First-principles data

| crystal | symmetry | system | theory | remark | result |
|---|---|---|---|---|---|
| molybdenum sulfoselenide (MoSeS) | P-3m1, #164 | - | DFT (LDA) | doubtful: it includes the strain energy of another functional's geometry | formation enthalpy -0.9 eV/atom |
| GaVScAs | Pmn21, #31 | P = 16 GPa | DFT (PBEsol) | - | relative volume change -9.883 % |